{"formula": "nickel monoaluminide (NiAl)", "sg": "Pm-3m, #221", "case": "suspended 0.85 nm diameter [111]-oriented nanowire, wire stoichiometry Al12Ni12, 24 atoms in the 1D unit cell", "xc": "r²SCAN", "density of states at the Fermi level [states/(eV atom)]": 0.487}